Simulation summary

RPBE predicts that Ga2NP in P3m1 has a volume of 16.6 Å³ per atom.